## RuRhAlSi in F-43m, (110) surface, 10.4 Å film
vdW-DF3-opt1 results
work function: 5.09 eV

## orthorhombic Al4NP2Sb in Pmm2
HSE06 results
density of states within about 0.4 eV of the Fermi level: 0.062 states/eV per atom

## CoWP2 in P63/mmc, (11-20) surface, 4.9 Å film
PBEsol results
surface energy: 2.45 J/m2

## BaPtS6 in P-1, neutral Pt-on-S antisite (next to 1 Pt and 1 S), 24-atom cell
r2SCAN results
mean outward shift of the defect site's first shell of neighbours: -0.423 Å
largest shift of a host atom: 0.831 Å

## monoclinic Mo9NiSi6 in C2
r2SCAN+rVV10 results
density of states within about 0.4 eV of the Fermi level: 0.568 states/eV per atom

## triclinic In2S3 in P-1
HISS results
calculated widest gap near the Fermi level: 2.720 eV
calculated gap between filled and empty levels: 2.720 eV
expt.: In2S3 (β, I41/amd): band gap = 2.0 eV (direct)

## hexagonal ZrIrSn in P-62c, substitutional platinum impurity at the iridium site (10-fold site), 1 in 12
HSE06 results
remark: doubtful: it includes the strain energy of another functional's geometry
substitution energy: -0.57 eV

## HfMnIrRh in F-43m, (110) surface, 6.6 Å film
LDA results
remark: doubtful
spin polarisation near the Fermi level: 24.46 %

## Tl5BiTe4, (110)-cut slab, about 9 Å thick (on the ordered crystal's own axes)
HSE06 results
calculated smallest direct gap: 1.306 eV

## monoclinic YBiO3 in C2/c, substitutional zinc impurity at the bismuth site, 1 in 8
r2SCAN+rVV10 results
net spin moment of the cell: 1 μB
largest spin moment on one atom: 0.302 μB

## monoclinic CaHOAt in C2/m, (010) face, 6.2 Å film
HSE06 results
calculated band gap: 4.12 eV

## monoclinic Ba3Ag2Zn4 in C2/m
r2SCAN results
shortest distance between two atoms: 2.641 Å

## orthorhombic SrAg4 in Fmmm
PBEsol results
density of states within about 0.4 eV of the Fermi level: 0.349 states/eV per atom

## monoclinic Cd2Zn3SSe4 in C2, (100) face, 13.7 Å film
HISS results
electron affinity: 4.24 eV

## monoclinic BaLaSi2 in P21/m
r2SCAN results
density of states within about 0.4 eV of the Fermi level: 0.653 states/eV per atom

## cubic MgGa3 in Pm-3m
r2SCAN results
calculated band gap: 0.00 eV

## Pt2PdNi3 in P3m1, (11-20) surface, 5.3 Å film
PBEsol results
density of states within about 0.2 eV of the Fermi level: 1.875 states/eV per atom
spin polarisation near the Fermi level: -63.89 %
largest spin moment on one atom: 0.952 μB

## LiSnS2 in R-3m, (10-10) surface, 5.4 Å film
TASK results
density of states within about 0.2 eV of the Fermi level: 0.104 states/eV per atom

## monoclinic Sc4Te5Se in C2
SevenNet-l3i5+D3(BJ) (machine-learned potential) results
bulk modulus: 53 GPa

## cubic WMnFeAl in F-43m
PBEsol results
density of states within about 0.4 eV of the Fermi level: 0.468 states/eV per atom

## monoclinic Hf4Zr2CN5 in C2/m
r2SCAN results
formation energy: -1.82 eV/atom

## hexagonal Cr4GeC2P in P-6m2, substitutional arsenic impurity at the phosphorus site, 1 in 4
PBEsol+DMFT results
largest lasting moment of a d shell in the paramagnet: 0.775 μB
largest instantaneous moment of a d shell: 2.075 μB

## huanzalaite (MgWO4), substitutional rhenium impurity at the tungsten site, 1 in 4
HSE06 results
lattice constant a: 4.695 Å
lattice constant b: 5.683 Å
lattice constant c: 4.908 Å
mean distance from the doped site to its 6 nearest neighbours: 1.925 Å
change in volume per atom: -0.146 %

## tetragonal YMn2Ga2C in P4/mmm
PBEsol+DMFT results
largest lasting moment of a d shell in the paramagnet: 1.359 μB
largest instantaneous moment of a d shell: 2.360 μB

## monoclinic Bi4SeS3Cl4 in Pm
HSE06@PBE results
calculated band gap: 2.42 eV

## Cs2PdSb2 in Cmcm, (010) surface, 22.6 Å film
HSE06 results
electron affinity: 1.28 eV

## NaLiMnIBr3 in P1
r2SCAN results
transverse speed of sound in a polycrystal: 0.920 km/s
elastic Debye temperature: 95.42 K

## trigonal Ta3W2Mo4 in P-3m1, neutral molybdenum vacancy defect (next to 1 Mo, 4 Ta and 3 W), 36-atom cell
PBEsol results
density of states within about 0.4 eV of the Fermi level: 0.574 states/eV per atom

## Au2Ag2SnBi in I4mm
SevenNet-0 (machine-learned potential) results
bulk modulus: 70 GPa

## tetragonal Mg9In4 in I4/m, neutral magnesium vacancy defect (site 1 of 3), 39-atom cell, Mg-rich
HSE06 results
remark: doubtful: it includes the strain energy of another functional's geometry
formation energy: 0.70 eV

## monoclinic Tl2Fe3S4 in C2/m, neutral iron vacancy defect (site 1 of 2), 36-atom cell
PBEsol results
remark: doubtful
density of states within about 0.4 eV of the Fermi level: 0.638 states/eV per atom
spin polarisation near the Fermi level: -2.86 %
net spin moment of the cell: 3.593 μB
largest spin moment on one atom: 1.683 μB

## rhombohedral LaB2C in R-3m, substitutional yttrium impurity at the lanthanum site (3-fold site), 1 in 6
r2SCAN results
substitution energy: -0.31 eV